[PBEsol] monoclinic La6SbBi5 (010) surface (C2/m), 20.8 Å thick film: density of electronic states g(E) within roughly 0.2 eV on either side of the Fermi level = 0.269 states/eV per atom
[optPBE-vdW] cubic Cs2TaI6 (Fm-3m): density of electronic states g(E) within roughly 0.2 eV on either side of the Fermi level = 1.076 states/eV per atom
[HSE06] Ti3Mo2, film, in (0001) orientation,, ~9 Å slab cut parallel to {111} of the cubic parent structure, with Nb occupying the outermost Ti sites: density of electronic states g(E) within roughly 0.2 eV on either side of the Fermi level = 0.964 states/eV per atom
[PBEsol] tetragonal HfAuIn (110) surface (I4/mmm), 4.8 Å thick film: density of electronic states g(E) within roughly 0.2 eV on either side of the Fermi level = 0.906 states/eV per atom
[PBEsol+D3(BJ)-ATM] Cu3Si (P63/mmc): density of electronic states g(E) within roughly 0.2 eV on either side of the Fermi level = 0.262 states/eV per atom
[HSE06] tetragonal Pd3Au (I4/mmm): density of electronic states g(E) within roughly 0.2 eV on either side of the Fermi level = 1.037 states/eV per atom, average Fermi velocity = 3.227 10⁵ m/s
[rev-vdW-DF2] Ir2Ni, film, in (001) orientation,, ~12 Å slab cut parallel to {110} of the cubic parent structure, with Rh occupying the outermost Ir sites: density of electronic states g(E) within roughly 0.2 eV on either side of the Fermi level = 1.513 states/eV per atom
[r²SCAN] Au6Ag2Ge (Cmmm), (010) surface, 21.1 Å film: density of electronic states g(E) within roughly 0.2 eV on either side of the Fermi level = 0.352 states/eV per atom
[r²SCAN] tetragonal SrRhZn (100) surface (P4/nmm), 11.2 Å thick film (remark: doubtful): density of electronic states g(E) within roughly 0.2 eV on either side of the Fermi level = 0.482 states/eV per atom
[PBEsol+SOC] FeCo3 (R-3m), (11-20) surface, 3.7 Å film: density of electronic states g(E) within roughly 0.2 eV on either side of the Fermi level = 1.240 states/eV per atom, maximum local spin moment = 2.883 Bohr magnetons, magnitude of the largest atomic orbital magnetic moment = 0.109 Bohr magnetons
[r²SCAN] monoclinic Ca3Ni2Ga3 (010) surface (C2/m), 4.1 Å thick film (remark: doubtful): density of electronic states g(E) within roughly 0.2 eV on either side of the Fermi level = 0.680 states/eV per atom
[HSE06] tetragonal manganese disilicide (I4/mmm): density of electronic states g(E) within roughly 0.2 eV on either side of the Fermi level = 0.141 states/eV per atom, spin polarisation near the Fermi level = 89.00 %, maximum local spin moment = 1.329 Bohr magnetons